Calculated properties

tetragonal Y2Ni4CuGa3 [#115] | r2SCAN | Re εr at 633 nm wavelength: -5.7 | dielectric loss factor ε″ at 633 nm wavelength: 16
monoclinic In4GaBi3 [#12] | r²SCAN+rVV10 | Re εr at 633 nm wavelength: -32 | dielectric loss factor ε″ at 633 nm wavelength: 25
orthorhombic MgZrInAl [#47] | r2SCAN | Re εr at 633 nm wavelength: 6.7 | dielectric loss factor ε″ at 633 nm wavelength: 23
LaNiPd [P-6m2] | r2SCAN | Re εr at 633 nm wavelength: 1.2 | dielectric loss factor ε″ at 633 nm wavelength: 25
tetragonal BaAu4Ga4 [#137] | r2SCAN | Re εr at 633 nm wavelength: -10 | dielectric loss factor ε″ at 633 nm wavelength: 20
La2Pt3AgZn4 [P-4m2] | r2SCAN | Re εr at 633 nm wavelength: -7.4 | dielectric loss factor ε″ at 633 nm wavelength: 12
Sc4BiSe2 [Cmcm] | r2SCAN | Re εr at 633 nm wavelength: -0.94 | dielectric loss factor ε″ at 633 nm wavelength: 12
monoclinic Y4SiPTe2 [#10] | r²SCAN+rVV10 | Re εr at 633 nm wavelength: 6.9 | dielectric loss factor ε″ at 633 nm wavelength: 9.3
tetragonal CaZn9Al2 [#141] | r2SCAN | Re εr at 633 nm wavelength: -21 | dielectric loss factor ε″ at 633 nm wavelength: 41
tetragonal AcRuAsH [#129] | r2SCAN | Re εr at 633 nm wavelength: 11 | dielectric loss factor ε″ at 633 nm wavelength: 14
SrRu2Si2 [I4/mmm] | r2SCAN | Re εr at 633 nm wavelength: 2.2 | dielectric loss factor ε″ at 633 nm wavelength: 12
zinc-blende InBi | r²SCAN+rVV10 | Re εr at 633 nm wavelength: 5.7 | dielectric loss factor ε″ at 633 nm wavelength: 13
cubic CrFe7 [#225] | r2SCAN | Re εr at 633 nm wavelength: -4.2 | dielectric loss factor ε″ at 633 nm wavelength: 22
cubic LaB6 [#221] | r2SCAN | Re εr at 633 nm wavelength: 3.2 | dielectric loss factor ε″ at 633 nm wavelength: 1.3
Sr3In2Si2 [Immm] | r2SCAN | Re εr at 633 nm wavelength: 9.7 | dielectric loss factor ε″ at 633 nm wavelength: 13
orthorhombic LaPt2Zn [#59] | r2SCAN | Re εr at 633 nm wavelength: -3.1 | dielectric loss factor ε″ at 633 nm wavelength: 21
rhombohedral SrRh12B6 [#166] | r2SCAN | Re εr at 633 nm wavelength: -5.2 | dielectric loss factor ε″ at 633 nm wavelength: 22
orthorhombic Sc4CO [#74] | r2SCAN | Re εr at 633 nm wavelength: 0.12 | dielectric loss factor ε″ at 633 nm wavelength: 11
orthorhombic BaPtGe [#62] | r2SCAN | Re εr at 633 nm wavelength: -1.5 | dielectric loss factor ε″ at 633 nm wavelength: 13
cubic CaMgIn2 [#225] | r2SCAN | Re εr at 633 nm wavelength: -17 | dielectric loss factor ε″ at 633 nm wavelength: 8.5
Nb [P63/mmc] | r2SCAN | Re εr at 633 nm wavelength: 0.38 | dielectric loss factor ε″ at 633 nm wavelength: 39
monoclinic SrPd7Sb2P2 [#12] | r2SCAN | Re εr at 633 nm wavelength: -5.2 | dielectric loss factor ε″ at 633 nm wavelength: 14
tetragonal Au2RhIn [#123] | r2SCAN | Re εr at 633 nm wavelength: -0.14 | dielectric loss factor ε″ at 633 nm wavelength: 17
hexagonal Sc4C2SbTe [#187] | r2SCAN | Re εr at 633 nm wavelength: 7.4 | dielectric loss factor ε″ at 633 nm wavelength: 12